Formula  Symmetry  Case  Method  Result
aluminum indium gallium phosphide (AlInGa4P6)  P3m1  1/1 SL  GFN1-xTB (tight binding)  elastic constant C44 32.80 GPa
TiSe2 (titanium(IV) selenide)  -  2D sheet, parallel-stacked bilayer with Se directly above non-interfacial Se  LDA  electronic density of states near the Fermi level (within about 0.2 eV) 0.294 states/eV per atom; bilayer E_bind per unit area 0.314 J/m2